{"compound": "(010)-oriented Sc2InN3 surface", "space_group": "Pmmn", "system": "9.1 Å film", "method": "HSE12", "remark": "doubtful: it includes the strain energy of another functional's geometry", "surface energy [J/m²]": 1.17}
{"compound": "NaAgIn2Te4", "space_group": "I-42m", "system": "(100) surface, 6.4 Å film", "method": "HSE", "surface energy [J/m²]": 0.48}
{"compound": "Mg2SSe", "space_group": "Pmmn", "system": "(100) surface, 9.4 Å film", "method": "TPSS", "remark": "doubtful: it includes the strain energy of another functional's geometry", "surface energy [J/m²]": 0.91}
{"compound": "(11-20)-oriented ZrTa2NbN4 surface", "space_group": "P-6m2", "system": "7.5 Å film", "method": "r²SCAN", "surface energy [J/m²]": 2.65}
{"compound": "(311)-oriented wolfram surface", "space_group": "Pm-3n", "system": "5.1 Å film", "method": "CHGNet 0.3.0 (machine-learned potential)", "surface energy [J/m²]": 2.64, "experimental value": "W (bcc, Im-3m): mean surface energy 2.8 J/m²"}
{"compound": "Ca2SnTe3", "space_group": "Immm", "system": "(010) surface, 9.5 Å film", "method": "LDA", "remark": "doubtful: it includes the strain energy of another functional's geometry", "surface energy [J/m²]": 0.43}
{"compound": "(10-10)-oriented Sr2Au3Ga6 surface", "space_group": "P-62m", "system": "20.3 Å film", "method": "r2SCAN+rVV10", "remark": "doubtful: it includes the strain energy of another functional's geometry", "surface energy [J/m²]": 1.03}
{"compound": "(110)-oriented BaAgSbSe3 surface", "space_group": "P21/m", "system": "11.3 Å film", "method": "rev-vdW-DF2", "remark": "doubtful: it includes the strain energy of another functional's geometry", "surface energy [J/m²]": 0.53}
{"compound": "VPt", "space_group": "P4/mmm", "system": "(110) surface, 9.4 Å film", "method": "MEAM (force field)", "surface energy [J/m²]": 2.77}
{"compound": "(11-20)-oriented chromium gallium carbide surface", "space_group": "R-3m", "system": "8.5 Å film", "method": "HSE12", "remark": "doubtful: it includes the strain energy of another functional's geometry", "surface energy [J/m²]": 1.62}
{"compound": "(100)-oriented Mg2ScZn surface", "space_group": "I4/mmm", "system": "4.5 Å film", "method": "GGA-PBEsol", "surface energy [J/m²]": 1.09}
{"compound": "(101)-oriented Sc3RuPd2 surface", "space_group": "P4/mmm", "system": "9.2 Å film", "method": "r2SCAN+rVV10", "remark": "doubtful: it includes the strain energy of another functional's geometry", "surface energy [J/m²]": 2.16}
{"compound": "(10-10)-oriented V2ZnN surface", "space_group": "P63/mmc", "system": "9.9 Å film", "method": "AM05", "remark": "doubtful: it includes the strain energy of another functional's geometry", "surface energy [J/m²]": 2.92}
{"compound": "(111)-oriented dinickel silicide surface", "space_group": "Fm-3m", "system": "9.1 Å film", "method": "r²SCAN", "surface energy [J/m²]": 1.55}
{"compound": "NbVSb4", "space_group": "Cm", "system": "(010) surface, 5.4 Å film", "method": "r²SCAN", "surface energy [J/m²]": 1.16}
{"compound": "(110)-oriented cadmium difluoride surface", "space_group": "P42/mnm", "system": "18.1 Å film", "method": "SevenNet-0 (machine-learned potential)", "surface energy [J/m²]": 0.37}
{"compound": "(10-11)-oriented Au2Ni3Sn2 surface", "space_group": "R-3m", "system": "11.0 Å film", "method": "MACE-MPA-0 (machine-learned potential)", "surface energy [J/m²]": 1.00}
{"compound": "(010)-oriented vanadium(II) sulfide surface", "space_group": "Pnma", "system": "7.9 Å film", "method": "MACE-MPA-0 (machine-learned potential)", "surface energy [J/m²]": 1.02}
{"compound": "(100)-oriented In2Te surface", "space_group": "Cmcm", "system": "6.5 Å film", "method": "SCAN+rVV10", "remark": "doubtful: it includes the strain energy of another functional's geometry", "surface energy [J/m²]": 0.35}
{"compound": "(11-20)-oriented Ti3MoC3N surface", "space_group": "R3m", "system": "7.6 Å film", "method": "PET-OMat-S (machine-learned potential)", "surface energy [J/m²]": 2.85}
{"compound": "Pd2Au2Ag3", "space_group": "C2/m", "system": "(110) surface, 11.0 Å film", "method": "r²SCAN", "surface energy [J/m²]": 1.39}
{"compound": "(110)-oriented full-Heusler TiPd2Sn surface", "system": "4.5 Å film", "method": "r2SCAN+D3(BJ)", "surface energy [J/m²]": 1.65}
{"compound": "(010)-oriented antipolar orthorhombic zirconium oxide surface", "system": "5.0 Å film", "method": "r²SCAN", "surface energy [J/m²]": 1.71, "experimental value": "ZrO2 (monoclinic, P21/c): mean surface energy 3.4 J/m² (surface enthalpy, anhydrous surface, averaged over facets, calorimetry on nanoparticles)"}
{"compound": "FeCo5", "space_group": "P4/mmm", "system": "(110) surface, 3.5 Å film", "method": "GGA-PBEsol", "surface energy [J/m²]": 2.88}